Simulation summary

DFT-LDA predicts that MgCdSn2O6 (R3) has a calculated bandgap of 1.52 eV.

TASK predicts that InGaPAs (P3m1) has a calculated bandgap of 1.25 eV.

r2SCAN+rVV10 gives In2Ge2ScGaTe6 (C2) a formation enthalpy of -0.42 eV/atom.

optB88-vdW gives Ba2AuCu (R3m) a volume per atom of 38.1 Å^3/atom.